Calculated properties

InTaF6 (R-3, No. 148) was studied in derived from VASP (r2SCAN) and from the RPA on formation and cohesion (on r2SCAN's orbitals), where its RPA formation energy minus that of the density functional equals 0.16 eV/atom.
Within derived from ABINIT (r2SCAN) and from the RPA on formation and cohesion (on r2SCAN's orbitals), InBi (P4/nmm) is found to have a RPA formation energy minus that of the density functional of 0.04 eV/atom.
InMo3F12 (R-3) was studied in derived from VASP (r2SCAN) and from the RPA on formation and cohesion (on r2SCAN's orbitals), where its RPA formation energy minus that of the density functional equals 0.24 eV/atom.
SnTa2O6 (C2/c, No. 15) was studied in derived from VASP (r2SCAN) and from the RPA on formation and cohesion (on r2SCAN's orbitals), where its RPA formation energy minus that of the density functional equals 0.06 eV/atom.
Within derived from VASP (r2SCAN) and from the RPA on formation and cohesion (on r2SCAN's orbitals), CuAt (F-43m, No. 216) is found to have a RPA formation energy minus that of the density functional of -0.16 eV/atom.
Within derived from our DFT code (r2SCAN) and from the RPA on formation and cohesion (on r2SCAN's orbitals), gallium(III) telluride (Ga2Te3) (Imm2, No. 44) is found to have a RPA formation energy minus that of the density functional of -0.01 eV/atom.
CsCl-type TiFe was studied in derived from our DFT code (r2SCAN) and from the RPA on formation and cohesion (on r2SCAN's orbitals), where its RPA formation energy minus that of the density functional equals -0.13 eV/atom.
Within derived from our DFT code (r2SCAN) and from the RPA on formation and cohesion (on r2SCAN's orbitals), CsCl-type HfOs is found to have a RPA formation energy minus that of the density functional of 0.05 eV/atom.